First-principles data

Formula; Space group; Case; Method; Remark; Result; experiment
RuSbAs; Pmn21; Mn substituting for Ru, under -1% of biaxial strain in the (010) plane (on the ordered crystal's own axes), 25% Mn; PW91; doubtful: the moment doesn't fit the electron count, so bands are partly filled on this k-mesh; "total spin moment ms of the cell 1.551 μB; maximum atom-resolved spin moment 1.849 μB"; -
rock salt NaCl; -; neutral sodium vacancy, 32-atom cell, Na-rich; GGA-PBEsol; -; ΔEf 5.03 eV; -
Al; -; (110) film, about 7 Å thick, with Ag for the outermost Al; GGA-PBEsol; -; WF 4.49 eV; -
ferroelectric LiTaO3; R3c; (11-20) surface, 5.1 Å film; GGA-PBE; -; ionization energy 6.39 eV; -
SnS2; I-42d; (110) surface, 9.7 Å film; HSE06@PBE; -; computed min. direct gap 2.676 eV; bulk SnS2 (CdI2 type (C6), P-3m1): smallest direct gap = 2.88 eV (direct transition, optical absorption)
Ga2PSb; P3m1; (11-20) surface, 6.1 Å film; GGA-PBE; -; electron affinity 4.53 eV; -
SnSSe; P3m1; 2D form, 2 layers; DFT-LDA; -; electron affinity 5.68 eV; -
ThCr2Si2-type BaPd2As2; I4/mmm; (100) surface, 4.5 Å film; GGA-PBEsol; -; "mean NN distance 2.590 Å; height difference between the highest and lowest nuclei in the film 2.429 Å; minimum interatomic distance 2.474 Å"; -